Calculated properties

Q: What does r2SCAN+U+rVV10 give for nickel chloride (#44)?
A: The crystal density is 3.72 g/cm3 and the signed distance to the hull of all other phases (positive above) is 114 meV atom⁻¹.
In the lab, NiCl2 (R-3m) shows a density of 3.55 g/cm³.

Q: What does r²SCAN give for RbY2AsS2 (P-3m1)?
A: The magnetic moment is 0.00 μ_B/atom.

Q: What does r²SCAN give for CaPd2 (P63/mmc)?
A: The ΔEf is -0.69 eV/atom.

Task: estimate the r2SCAN+rVV10 result for InLa2Te4Cl (#55).
Answer: crystal density 6.53 g/cm3, signed distance to the hull of all other phases (positive above) 44 meV atom⁻¹ and crystal binding energy relative to isolated atoms 4.37 eV/atom

Q: What does an optimally tuned hybrid (PBE-based, with a spin-orbit correction) give for Cs2TeSe4 (#63)?
A: The computed energy difference ΔEg between the smallest direct and fundamental band gaps using the optimally tuned (OT) hybrid is 0.06 eV.

Task: estimate the r²SCAN result for Mn4Rb3F12 (#229).
Answer: magnetic moment 1.00 μ_B/atom

Task: estimate the r2SCAN+rVV10 result for Bi2CdSr (#139).
Answer: crystal density 8.29 g/cm3, signed distance to the hull of all other phases (positive above) -17 meV atom⁻¹, crystal binding energy relative to isolated atoms 2.69 eV/atom and density of states at the Fermi energy 0.19 per eV per atom
Measurements on it find a density of 8.35 g/cm³ (SrZnBi2 type, single crystal, X-ray density, X-ray diffraction).

Task: estimate the r2SCAN+rVV10 result for NiTcI6 (P42/m).
Answer: atomic volume 35.9 Å³ per atom

Task: estimate the r²SCAN result for Re3KO2N4 (#38).
Answer: atomic volume 14.3 Å³ per atom

Task: estimate the r²SCAN result for LaAuSb (P63/mmc).
Answer: occupied Au d-band center -5.16 eV

Q: What does r2SCAN+rVV10 give for Rb3AlAs2 (Ibam)?
A: The crystal density is 3.57 g/cm3, the signed distance to the hull of all other phases (positive above) is 10 meV atom⁻¹ and the crystal binding energy relative to isolated atoms is 2.70 eV/atom.

Task: estimate the r²SCAN result for Nb2NiOs5 (P4/mmm).
Answer: ΔEf -0.13 eV/atom

Task: estimate the r2SCAN+D4 result for NbTeICl2 (#2).
Answer: crystal density 4.48 g/cm3

Q: What does r2SCAN+rVV10 give for Ba2P7Te (#12)?
A: The ΔEf is -0.71 eV/atom.

Task: estimate the PBE result for RuSrO4 (#88).
Answer: magnetic moment 0.00 μ_B/atom

Q: What does r²SCAN give for Ti3SnB4 (R-3m)?
A: The compression modulus is 187 GPa.

Q: What does r2SCAN+rVV10 give for Mn2NiTl2O6 (#148) (remark: the magnetic order is undecided)?
A: The max. atomic moment is 2.53 Bohr magnetons, the saturation magnetisation μ_0M_s is 0.29 T and the energy by which FM order is favored over the best competing order is -28 meV per magnetic atom.

Task: estimate the HSE06 result for HgTlBr3 (#62).
Answer: computed bandgap energy 2.02 eV

Task: estimate the HSE06 result for ordered TlAgTe0.5S0.5 (#6).
Answer: computed minimum direct band gap 1.24 eV

Q: What does r²SCAN give for Nb4Ti2Sr3O11 (#123)?
A: The max. atomic moment is 0.25 Bohr magnetons, the saturation magnetisation μ_0M_s is 0.06 T, the absolute value of the spin polarization at EF is 7 % and the energy by which FM order is favored over the best competing order is 26 meV per magnetic atom.

Q: What does r²SCAN give for Gd2Pt2BiSb (P-4m2)?
A: The magnetic moment is 0.00 μ_B/atom.

Q: What does r2SCAN+rVV10 give for hafnium triselenide (#11)?
A: The magnetic moment is 0.00 μ_B/atom.

Task: estimate the r2SCAN+U (U by linear response) result for CrClF2 (#141) (element: Cr).
Answer: r2SCAN+U band gap (own U, no V) 3.43 eV

Task: estimate the PBE result for Mg2BaN2 (#164).
Answer: ΔEf -0.56 eV/atom